With transition-state theory on r²SCAN+rVV10 (no better than guessing on published processes), we obtain for the initial uptake of (benzene)(1,3-cyclohexadiene)ruthenium with no inhibitor on clean Ru(0001) vs. amorphous Ta2O5 with 4.7 OH/nm² (precursor at 10 Pa) (remark: this method missed its lab check on sticking probabilities; first steps on ideal surfaces, not a film's selectivity; one patch of a glass that a learned potential made; the limits are for a further step that takes 1 s or no time; the slab has a lower form; this approach missed its lab check on selectivity; uptake on Ru(0001) may be too high; uptake on Ta2O5 may be too low) a log10 uptake-rate ratio, Ru(0001) over Ta2O5, at 150 °C (lower bound) of 0.0, a log10 uptake-rate ratio, Ru(0001) over Ta2O5, at 250 °C (lower bound) of 0.2, a log10 uptake-rate ratio, Ru(0001) over Ta2O5, at 350 °C (lower bound) of 0.7, an upper limit of log10(R_Ru(0001)/R_Ta2O5) for uptake at 150 °C of 10.8, an upper limit of log10(R_Ru(0001)/R_Ta2O5) for uptake at 250 °C of 12.4 and an upper limit of log10(R_Ru(0001)/R_Ta2O5) for uptake at 350 °C of 13.4.